r2SCAN+rVV10 gives CuS2O6F2 (P-1, no. 2) an elastic modulus c45 of 1.9 GPa, an elastic modulus c46 of 0.2 GPa and an elastic modulus c56 of 5.4 GPa. HSE06 predicts that Tl3ErSc2Te6 (C2/m, no. 12) (remark: 4f levels left out) has a calculated band gap of 0.67 eV. r2SCAN+U gives Fr2PuO4 (I4/mmm, no. 139) a ΔE_hull of 0.0 meV/atom and a density ρ of 8.32 g/cc. r2SCAN predicts that BaZnAm2O5 (I4/mcm, no. 140) has a per-atom electron population of the occupied Ba(5p) states of 5.9, a VBM-referenced center of mass of the occupied Ba 5p partial DOS of -12.63 eV, a per-atom electron population of the occupied Zn(3d) states of 9.9, a VBM-referenced center of mass of the occupied Zn 3d partial DOS of -6.69 eV, a per-atom electron population of the occupied Am(6d) states of 1.2 and a VBM-referenced center of mass of the occupied Am 6d partial DOS of -4.19 eV.